Simulation summary

(11-20) HfNiP surface (P6_3/mmc), 5.5 Å slab
functional: r2SCAN
workfunction: 4.30 eV

Sn2Ge3Si3 (Amm2), Pb_Sn, substituted fraction x = 1/8
functional: r2SCAN+rVV10+SOC
energy of substitution: 0.66 eV

MnFe3Co (Cm), (010) surface, 3.9 Å film
functional: PBEsol
average distance from each atom to its closest neighbor: 2.352 Å
film thickness measured between the outermost atomic centers: 2.278 Å
shortest interatomic distance: 2.332 Å

HfPtSe3Te (Cm), nanosheet, 2-layer stack
functional: r2SCAN+D3(BJ)
remark: doubtful
electron affinity: 4.71 eV

BaB2GeO6 (R-3)
functional: HSE12
computed widest DOS gap near the Fermi level EF: 6.789 eV
computed energy separation between the highest filled and lowest empty states: 6.789 eV
arithmetic mean of the Voigt and Reuss shear moduli: 54.70 GPa
polycrystalline Young's modulus (Hill): 143.2 GPa
C11: 293.3 GPa
C12: 81.26 GPa

(11-20) Ba5Sr2 surface (R-3m), 10.2 Å slab
functional: SevenNet-0 (machine-learned potential)
surface energy σ: 0.06 J/m2

Al4PAs3 (I-42m)
functional: PBEsol+D3(BJ)
computed widest DOS gap near the Fermi level EF: 1.245 eV
computed energy separation between the highest filled and lowest empty states: 1.245 eV

(100) CaZn3Ge2 surface (C2/m), 7.2 Å slab
functional: vdW-DF3-opt2
DOS within ~0.2 eV of EF: 0.318 states/eV per atom

WAlN2 (P3m1)
functional: PET-OMAD-S (machine-learned potential)
K0: 244 GPa

NiAuIn4 (P4/mmm), (101) surface, 11.0 Å film
functional: AM05
DOS within ~0.2 eV of EF: 0.565 states/eV per atom

Mn2CoS2O4 (Cm)
functional: r2SCAN+rVV10
remark: doubtful: the cell and its end members may not have kept one structure
mixing energy relative to Mn2CoO6 and Mn2CoS6 in the C2/m structure: 47.04 meV atom⁻¹

Cd4HgZnS6 (P3m1)
functional: HSE06
computed widest DOS gap near the Fermi level EF: 1.684 eV
computed energy separation between the highest filled and lowest empty states: 1.684 eV